| Compound | Space group | Case | Functional | Remark | Result |
|---|---|---|---|---|---|
| Ta₄MoC₄ | I4/m, No. 87 | - | PET-MAD-S 1.6 (machine-learned potential) | - | lowest q = 0 optical phonon frequency ν_opt (minus sign if imaginary) 78.32 cm⁻¹ |
| Na₂AgF₃ | Immm, No. 71 | - | PET-MAD-S 1.6 (machine-learned potential) | - | lowest q = 0 optical phonon frequency ν_opt (minus sign if imaginary) 79.38 cm⁻¹ |
| Sn3STe3Se2 | P1 | - | rVV10 | - | lowest q = 0 optical phonon frequency ν_opt (minus sign if imaginary) 49.26 cm⁻¹ |
| Ga3AlNAs3 | Pm | +1% biaxial strain in the (001) plane | DFT (r2SCAN) | - | lowest q = 0 optical phonon frequency ν_opt (minus sign if imaginary) 60.19 cm⁻¹ |
| Na2MgI4 | I4/mmm | - | BLYP | - | lowest q = 0 optical phonon frequency ν_opt (minus sign if imaginary) -69.71 cm⁻¹; one-third of the trace of the high-frequency dielectric tensor 3.337; directionally averaged long-wavelength refractive index 1.827; ne − no -0.016 |
| Zn₂InNO₂ | Cmc2₁, No. 36 | - | PBE0 | - | lowest q = 0 optical phonon frequency ν_opt (minus sign if imaginary) 94.24 cm⁻¹ |
| Mg₂Pd₃As | R-3m, No. 166 | - | DFT (r2SCAN) | - | lowest q = 0 optical phonon frequency ν_opt (minus sign if imaginary) -57.44 cm⁻¹ |
| SrRuTeO₆ | P312, No. 149 | -1.6% [0001] uniaxial strain | DFT-PBEsol | - | lowest q = 0 optical phonon frequency ν_opt (minus sign if imaginary) 130.6 cm⁻¹ |
| Ca₂Sn₃O₈ | C2/m, No. 12 | uniaxial ε_[010] = +2%, ε⊥ = 0 | DFT-PBEsol | - | lowest q = 0 optical phonon frequency ν_opt (minus sign if imaginary) 116.6 cm⁻¹; one-third of the trace of the high-frequency dielectric tensor 3.787; directionally averaged long-wavelength refractive index 1.946 |
| Zr₅Ga | P4/mmm, No. 123 | - | HISS | - | lowest q = 0 optical phonon frequency ν_opt (minus sign if imaginary) 88.21 cm⁻¹ |
| Ta₃As | Pm-3n, No. 223 | - | hybrid DFT (HSE06) | doubtful | lowest q = 0 optical phonon frequency ν_opt (minus sign if imaginary) 69.80 cm⁻¹ |
| ReIr₅ | Cmmm, No. 65 | (001) plane strained biaxially by +1.5% | DFT (r2SCAN) | - | lowest q = 0 optical phonon frequency ν_opt (minus sign if imaginary) 86.81 cm⁻¹ |